Computed values

r²SCAN+rVV10 gives La6ZnSb15 (lanthanum zinc antimonide) (space group Imm2) an E_f of -0.9 eV/atom.

r²SCAN, against HSE06's band edges predicts that interstitial hydrogen in K2PtAs2 (potassium platinum arsenide) (space group Cmcm) has a donor ionization energy ΔED from the conduction band edge of 0.49 eV, a deepest defect energy level (above the VBM or below the CBM, whichever is closer) of 0.49 eV, an acceptor charge transition level referenced to the VBM of 0.49 eV and a H⁺ interstitial formation energy at the valence band edge of 0.72 eV.